SCAN gives a neutral Al-on-Sc antisite in YSc2AlN4 in R-3m (32-atom cell, from the pure elements) (remark: doubtful: it includes the strain energy of another functional's geometry) a ΔE$_{f}$ of 2.31 eV.
r2SCAN+SOC gives a neutral Nb vacancy in LaNb2Al4 in I4/mmm (28-atom cell, from the pure elements) a ΔE$_{f}$ of 2.40 eV.